Q: What does RPBE ΔSCF on r2SCAN+rVV10 geometries give for a surface Pt atom (bonded to 9 Pt, and to C and Mo of the adsorbate; 0.1 Å above the adsorbate-free surface's top heavy atom) beside the adsorbed product of the step Mo(CO)6 → Mo(CO)5* + CO* on adsorbate-free Pt (111) facet (coverage 0.94 per nm²) (remark: its lab check passed, but had no case like this; the program warned about the relaxation's electronic state; the product may have lower forms)?
A: The Pt 4f7/2 BE (vs. EF, one-point calibration to experiment) is 71.50 eV and the Pt 4f7/2 core-level shift with respect to the substrate line is 0.44 eV.